Simulation summary

crystal & symmetry & theory & net magnetization [μB per atom] \\
\hline
F2 Mn1 Ni1 O2 & Cmmm & r2SCAN+rVV10 & 0.00 \\
WMoOBr3Cl4 & P1 & r2SCAN+rVV10 & 0.00 \\